{"formula": "Ga₂O₃ (amorphous)", "case": "Ga atom (neighbours O at 1.82, 1.84, 1.87 and 1.88 Å; nearest metal Ga at 2.91 Å; 4.51 Å from the defect) at an O vacancy (charge +1; the missing O was bonded to 4 Ga; nearest metals Ga at 1.7 Å, Ga at 2.1 Å, Ga at 2.2 Å, Ga at 2.3 Å and Ga at 3.3 Å)", "xc": "r²SCAN", "remark": "not checked against measurements; a learned potential made the glass; this method's Ga and In couplings were 30 to 70% too small in two measured radicals; the isotropic part lacks core polarization; this form is never the stable one in HSE06", "isotropic ⁶⁹Ga hyperfine coupling [MHz]": 64.9, "principal ⁶⁹Ga hyperfine value (smallest in size) [MHz]": 61.6, "principal ⁶⁹Ga hyperfine value (middle in size) [MHz]": 61.8, "principal ⁶⁹Ga hyperfine value (largest in size) [MHz]": 71.3}